| Crystal | Symmetry | System | Method | Remark | Result |
|---|---|---|---|---|---|
| ZrGeSi | Fdd2 | - | PBEsol | - | N(E) within ~0.4 eV of EF 0.345 states/eV per atom |
| TiCoPtAl | Pmmm | - | LDA | doubtful: the average over energy may be far from the value at the Fermi level itself, and can even change the other way | N(E) within ~0.4 eV of EF 1.010 states/eV per atom |
| Sn2Ge2S3Se4Te | P3m1 | 4 + 4 superlattice | r²SCAN+D3(BJ) | - | N(E) within ~0.4 eV of EF 0.193 states/eV per atom |
| TiNbCuRuAl4 | Pmm2 | 1 + 1 superlattice | revPBE | - | N(E) within ~0.4 eV of EF 0.627 states/eV per atom |
| Fe2CoNiB4 (iron cobalt nickel boride) | Pm | 1 + 1 superlattice | LDA | - | N(E) within ~0.4 eV of EF 0.602 states/eV per atom; spin polarisation near the Fermi level -37.90 %; max. atomic spin moment ms 0.757 Bohr magnetons |
| NbMoAs2 | P21/m | - | PBEsol | - | N(E) within ~0.4 eV of EF 0.566 states/eV per atom |
| L10 AgPd | - | 1 + 1 superlattice | LDA | - | N(E) within ~0.4 eV of EF 0.575 states/eV per atom; ħω_p (directional average) 6.536 eV; ħω_p,ab 6.725 eV; ωp ∥ c 6.140 eV; orientationally averaged ρλ figure of merit 9.661 10⁻¹⁶ Ω m²; basal-plane ρλ 8.704 10⁻¹⁶ Ω m² |
| Al2AsP | P4/mmm | 1 + 1 superlattice | PBEsol | - | N(E) within ~0.4 eV of EF 0.344 states/eV per atom |
| Ti-Nb-Ru compound TiNbRu2 | P4/mmm | - | PBE | - | N(E) within ~0.4 eV of EF 0.759 states/eV per atom |
| TiVO4 (titanium vanadium oxide) | P-42_1m | 2 + 2 superlattice | LDA | - | N(E) within ~0.4 eV of EF 0.408 states/eV per atom; spin polarisation near the Fermi level 74.60 %; max. atomic spin moment ms 0.712 Bohr magnetons |
| Fe-Pt-Ni compound FePtNi2 | P2/m | - | PBEsol | - | N(E) within ~0.4 eV of EF 1.096 states/eV per atom; spin polarisation near the Fermi level -58.29 %; max. atomic spin moment ms 2.833 Bohr magnetons |
| SnGeSe4 | P-3m1 | 2 + 2 superlattice | PBE+D3 | - | N(E) within ~0.4 eV of EF 0.249 states/eV per atom |
| simple hexagonal Sn | - | - | TPSS | - | N(E) within ~0.4 eV of EF 0.502 states/eV per atom |
| Sc-Ag-Mg-Al compound Sc2Ag4MgAl | P4/mmm | 1 + 1 superlattice | PBE | - | N(E) within ~0.4 eV of EF 0.511 states/eV per atom |
| Ta3Sb (tantalum antimonide) | Pm-3n | - | r²SCAN | - | N(E) within ~0.4 eV of EF 0.418 states/eV per atom |
| TaVNbCN2 | Amm2 | 2 + 2 superlattice | LDA | - | N(E) within ~0.4 eV of EF 0.304 states/eV per atom |
| Ti4Ta2AlCrC4 | P-6m2 | 1 + 1 superlattice | PBE | - | N(E) within ~0.4 eV of EF 0.442 states/eV per atom; spin polarisation near the Fermi level 5.55 %; max. atomic spin moment ms 2.581 Bohr magnetons |
| V2CAs | P6_3/mmc | - | r²SCAN | - | N(E) within ~0.4 eV of EF 0.532 states/eV per atom |
| Nb4CNO2 | R-3m | 1 + 1 superlattice | PBEsol | - | N(E) within ~0.4 eV of EF 0.440 states/eV per atom |
| GaAlSiO | P3m1 | - | TPSS | - | N(E) within ~0.4 eV of EF 0.352 states/eV per atom |
| MnSnNP | P3m1 | - | PBE | - | N(E) within ~0.4 eV of EF 0.492 states/eV per atom; spin polarisation near the Fermi level -20.22 %; max. atomic spin moment ms 1.803 Bohr magnetons |
| HfZrTi2N2 | Pm | 1 + 1 superlattice | PBE | - | N(E) within ~0.4 eV of EF 0.520 states/eV per atom |
| MnPtTeSe | Pmma | 1 + 1 superlattice | PBE | not the ground state | N(E) within ~0.4 eV of EF 0.611 states/eV per atom; spin polarisation near the Fermi level -7.27 %; max. atomic spin moment ms 3.241 Bohr magnetons |
| Pd | - | - | LDA | doubtful | N(E) within ~0.4 eV of EF 1.689 states/eV per atom |
| CsCl-type LiMg | - | - | r²SCAN | - | N(E) within ~0.4 eV of EF 0.382 states/eV per atom; arithmetic mean of the Voigt and Reuss shear moduli 18.16 GPa; VRH Young's modulus 44.39 GPa; C11 38.06 GPa; C12 20.92 GPa; C44 29.87 GPa |
| Ta3CN2 | P-6m2 | - | PBE | - | N(E) within ~0.4 eV of EF 0.382 states/eV per atom |
| Hf2CN | P4/mmm | 3 + 3 superlattice | vdW-DF-cx | doubtful: the k-mesh, or the interpolation on it, may be too coarse | N(E) within ~0.4 eV of EF 0.227 states/eV per atom |
| Li2VSe2 (lithium vanadium selenide) | Fmm2 | - | PBEsol | - | N(E) within ~0.4 eV of EF 0.529 states/eV per atom; spin polarisation near the Fermi level 73.71 %; max. atomic spin moment ms 2.514 Bohr magnetons |
| B31 RhGe | - | - | PBE | - | N(E) within ~0.4 eV of EF 0.440 states/eV per atom |
| AuAgSn2 | Pmma | - | LAK | - | N(E) within ~0.4 eV of EF 0.330 states/eV per atom |
| HfWN2 (hafnium tungsten nitride) | P-6m2 | - | LDA | - | N(E) within ~0.4 eV of EF 0.322 states/eV per atom |
| Cu-Sn compound Cu3Sn | P6_3/mmc | - | PBE | - | N(E) within ~0.4 eV of EF 0.274 states/eV per atom |